Computed values

Within transition-state theory on rev-vdW-DF2//r²SCAN+rVV10 (no better than guessing on published processes), the initial uptake of (cyclopentadienyl)tris(dimethylamido)hafnium after the inhibitor trichloro(propyl)silane (100 Pa; a layer with a one-molecule gap in each cell wherever it stays) on clean Cu(111) vs. amorphous SiO2 with 4.1 OH/nm² (gas-phase precursor at a pressure of 10 Pa) (remark: this method missed its lab check on sticking probabilities; first steps on ideal surfaces, not a film's selectivity; one patch of a glass that a learned potential made; the slab has a lower form; this approach missed its lab check on selectivity; uptake on Cu(111) may be too high) is found to have an orders of magnitude by which uptake on Cu(111) is faster than on SiO2 at 150 °C of -1.6, an orders of magnitude by which uptake on Cu(111) is faster than on SiO2 at 250 °C of -2.5 and an orders of magnitude by which uptake on Cu(111) is faster than on SiO2 at 350 °C of -3.1.